{"compound": "double perovskite RuNiLa2O6", "method": "r²SCAN+U", "electron effective mass [mₑ]": 2.20}
{"compound": "Sn2TeBr2", "space_group": "R-3m", "method": "r²SCAN+rVV10", "electron effective mass [mₑ]": 0.27}